With r2SCAN+rVV10, we obtain for In4AsSe3 (I4/mmm) an optical transmission window width above the lowest-energy plasmon of 0.00 eV, a bandwidth of hyperbolic dispersion of 0.00 eV, a chroma of 20, a CIELAB L* of 59, a redness (a*) of -4 and a colour coordinate b* of -19.
Calculations on tetragonal scandium hafnium nitride ScHfN2 (I41/amd) with r²SCAN yield an optical transmission window width above the lowest-energy plasmon of 0.45 eV, a bandwidth of hyperbolic dispersion of 0.00 eV, a chroma of 98, a CIELAB L* of 90, a redness (a*) of -9 and a colour coordinate b* of 98.
With r²SCAN, we obtain for Y2SbTe (R-3m) an optical transmission window width above the lowest-energy plasmon of 0.09 eV, a bandwidth of hyperbolic dispersion of 0.00 eV, a chroma of 6, a CIELAB L* of 61, a redness (a*) of -3 and a colour coordinate b* of -6.
With r2SCAN+rVV10, we obtain for cubic indium selenide In3Se4 (P-43m) an optical transmission window width above the lowest-energy plasmon of 0.50 eV, a bandwidth of hyperbolic dispersion of 0.00 eV, a chroma of 16, a CIELAB L* of 47, a redness (a*) of -1 and a colour coordinate b* of -16.
With r²SCAN, we obtain for La2BiO2 (I4/mmm) an optical transmission window width above the lowest-energy plasmon of 0.62 eV, a bandwidth of hyperbolic dispersion of 1.66 eV, a chroma of 29, a CIELAB L* of 45, a redness (a*) of 27 and a colour coordinate b* of -11.
With r²SCAN, we obtain for hexagonal tantalum monosulfide (P-6m2) an optical transmission window width above the lowest-energy plasmon of 0.00 eV, a bandwidth of hyperbolic dispersion of 0.00 eV, a chroma of 16, a CIELAB L* of 62, a redness (a*) of 10 and a colour coordinate b* of -13.
Calculations on Sc3SeS2 (P-3m1) with r²SCAN yield an optical transmission window width above the lowest-energy plasmon of 0.56 eV, a bandwidth of hyperbolic dispersion of 0.00 eV, a chroma of 57, a CIELAB L* of 82.6, a redness (a*) of -7 and a colour coordinate b* of 57.
With r2SCAN+rVV10, we obtain for tetragonal barium magnesium antimonide BaMgSb2 (I4/mmm) an optical transmission window width above the lowest-energy plasmon of 0.00 eV, a bandwidth of hyperbolic dispersion of 1.32 eV, a chroma of 15, a CIELAB L* of 55, a redness (a*) of -1 and a colour coordinate b* of -15.